| Formula | Symmetry | Case | Theory | Remark | Surface energy γ [J/m2] |
|---|---|---|---|---|---|
| Cs2GeTe4 (210) surface | Pnma | - | DFT (r2SCAN) | perhaps lowered by a distortion | 0.25 |
| Y2GeP (20-1) surface | C2/m | - | DFT (r2SCAN) | - | 0.85 |
| intermetallic Nd2Co2In (210) surface | P4/mbm | - | DFT (r2SCAN) | - | 1.07 |
| BaTb2Te4 | Pnma | (001) surface | DFT (r2SCAN) | - | 0.50 |
| potassium osmium fluoride (KOsF6) | R-3 | (10-10) surface plane | DFT (r2SCAN) | - | 0.15 |
| intermetallic Zr10In3Bi3 (0001) surface | P-62m | - | r2SCAN+rVV10 | - | 1.52 |
| GeAsSe (100) surface | C2/m | - | r2SCAN+rVV10 | - | 0.19 |
| Tl2Te3O7 (01-2) surface | P-1 | - | DFT (r2SCAN) | - | 0.15 |
| intermetallic Er2Ni2Sn (211) surface | P4/mbm | no spin | DFT (r2SCAN) | - | 1.30 |
| barium bismuth oxide (Ba5Bi3O11) | Amm2 | (120) surface plane | r2SCAN+rVV10 | perhaps lowered by a distortion | 0.51 |
| SnTe5 | P2/m | (111) surface | DFT (r2SCAN) | - | 0.18 |
| thallium lead zirconium selenide (Tl2PbZrSe4) | C2/c | (110) surface plane | DFT (r2SCAN) | - | 0.27 |
| zirconium iron nitride (Zr4FeN2) | Cmcm | (023) surface plane | DFT (r2SCAN) | - | 1.99 |
| CsBaBr3 | R3c | (12-32) surface | r2SCAN+rVV10 | - | 0.28 |
| mercury beryllium sulfide (HgBeS2) | I-42d | (103) surface plane | DFT (r2SCAN) | - | 0.54 |
| intermetallic Sc2Cu3Al5 (111) surface | Cmc2_1 | - | DFT (r2SCAN) | - | 1.65 |